compound & system & theory & remark & (0/2-) level's depth below the conduction band minimum [eV] & (0/2-) level relative to the valence band maximum [eV] \\
\hline
amorphous gallium zinc oxide (Ga:Zn = 5:1 in atomic ratio) with interstitial oxygen & at a site where it rests at charge 0 as a peroxide ion, with O bonded to Ga at 1.84 Å, and O bonded to Ga at 1.87 Å, Ga at 1.93 Å & HISS & a learned potential made the glass; not checked against measurements, and a related check on crystals missed; one site in one model & 2.13 & 2.22 \\